Calculated properties

unsupported 8-cation-layer (101) slab cleaved from ferroelectric o-ZrO2 (Pca21), polar axis [001], 3 added O (peroxo) per side per 37 Å² cell; r2SCAN+rVV10 (remark: not checked against measurements; the k-mesh can miss a band edge); ionization energy at the positive polar face: 5.30 eV; ionization energy of the negative polar surface: 7.25 eV; χ (P⁺ surface): 3.58 eV; electron affinity of the negative polar surface: 5.53 eV; calculated energy band gap (counting any surface states): 1.72 eV
unsupported 6-cation-layer (001) slab cleaved from ferroelectric o-Hf0.5Zr0.5O2 (Pca21), spontaneous polarization along c, Hf and Zr on alternating atomic planes, positive surface decorated with Cl⁻ and negative surface with H⁺, each at 1 per 26 Å²; r2SCAN+rVV10 (remark: not checked against measurements; sensitive to the arrangement of H; the k-mesh can miss a band edge); ionization energy at the positive polar face: 6.77 eV; ionization energy of the negative polar surface: 6.35 eV; χ (P⁺ surface): 3.32 eV; electron affinity of the negative polar surface: 2.90 eV; calculated energy band gap (counting any surface states): 3.45 eV
polar o-HfO2 (010) (bulk Pmn2_1, free-standing slab, 6 cation layers), indexed with a = 3.4 Å, b = 5.1 Å, c = 3.8 Å, no adsorbates; HSE06 on r2SCAN+rVV10 geometries (remark: not checked against measurements; the k-mesh can miss a band edge); mean ionization potential (IP) of the top and bottom surfaces: 8.99 eV; χ (mean of both faces): 3.15 eV; calculated energy band gap (counting any surface states): 5.84 eV